Simulation summary

Q: What does LAK give for 2H-NbSe2 in P63/mmc (remark: doubtful: a label or description may not fit the structure that was computed)?
A: The DOS within ~0.2 eV of EF is 0.918 states/eV per atom.

Task: estimate the PET-OMAD-S (machine-learned potential) result for tetragonal C₅TaZr₄ in I4/m, No. 87.
Answer: isotropic shear modulus μ (Hill approximation) 155.0 GPa, Hill Young's modulus EH 379.7 GPa, c11 488.8 GPa, c12 117.6 GPa, c13 83.50 GPa and c33 524.1 GPa

Task: estimate the MS0 result for monoclinic C₇H₆As₂ in P2₁, No. 4.
Answer: me* 1.53 m₀

Task: estimate the HSE06 hybrid DFT result for orthorhombic Cd₃Hg₂Se₄Te in Imm2, No. 44 (ε_biax = +1% in the (100) plane).
Answer: theoretical smallest valence-to-conduction band gap at the same k-point 0.575 eV

Q: What does PBEsol+D3(BJ) give for C6H6Te6 in P21/c?
A: The theoretical energy gap is 1.75 eV.

Task: estimate the r2SCAN meta-GGA result for orthorhombic CuAlSe₂ (copper aluminum diselenide) in Pmm2, No. 25.
Answer: density 4.785 g/cc and avg. NN distance rNN 2.408 Å
Measurements on CuAlSe2 (chalcopyrite, I-42d) find a density of 4.7 g/cm³.

Task: estimate the GFN1-xTB (tight binding) result for titanium dioxide(B) in C2/m, No. 12 (ε = +1% along [100], all other strain components zero) (remark: doubtful).
Answer: me* 2.51 m₀
Experiment gives unstrained TiO2 (anatase, I41/amd) an electron mass of 1 m_e (approximate).

Q: What does HSE06 hybrid DFT give for orthorhombic AlBaGa₂Zn in Imm2, No. 44?
A: The compression modulus is 51 GPa.

Q: What does r2SCAN meta-GGA give for hexagonal Pt₅Yb in P6/mmm, No. 191?
A: The unit cell dimension a is 5.318 Å, the c lattice constant is 4.392 Å, the density is 17.73 g/cc, the avg. NN distance rNN is 2.734 Å, the shortest Pt nearest-neighbour distance is 2.659 Å and the longest Pt bond length in the first coordination shell is 2.679 Å.

Q: What does r2SCAN meta-GGA give for monoclinic FeNi₂S₄ in C2/m, No. 12 (remark: doubtful: it relaxed to a cell whose proportions differ from the given one's by over 8%)?
A: The polycrystalline longitudinal elastic wave velocity vl is 5.424 km/s, the polycrystalline transverse sound velocity is 3.027 km/s and the Debye characteristic temperature from elastic data is 403.0 K.

Q: What does TPSS give for orthorhombic O₆PbSr₂Zr in Pmma, No. 51 (remark: doubtful: it includes the strain energy of another functional's geometry)?
A: The energy difference ΔE with respect to the C2/m ordered configuration is 2.496 meV per atom.

Q: What does revTPSS give for tetragonal NNiSSc in P4/mmm, No. 123?
A: The V/N is 12.9 Å3/atom.

Q: What does r2SCAN meta-GGA give for rhombohedral Mg₄SeTe₄Zn in R3m, No. 160?
A: The density is 4.016 g/cc, the avg. NN distance rNN is 2.684 Å, the unit cell dimension a is 4.440 Å, the c lattice constant is 54.64 Å and the average Mg-site bond length (4 nearest neighbors) is 2.735 Å.

Task: estimate the PET-OMAD-S (machine-learned potential) result for tetragonal Ga₂GeIr₄PbSr₄ in I4mm, No. 107.
Answer: compression modulus 46 GPa

Q: What does r2SCAN meta-GGA give for tetragonal Ge₂Mo₅Ti in P4̄m2, No. 115?
A: The V/N is 15.1 Å3/atom.

Q: What does G0W0+BSE give for monoclinic O₅SnW in C2, No. 5 (+3% [010] uniaxial strain)?
A: The exciton binding energy (lowest direct state) is 0.749 eV, the optical gap (lowest bright exciton) is 4.003 eV and the index of refraction n at a wavelength of 589 nm accounting for electron-hole attraction is 2.220.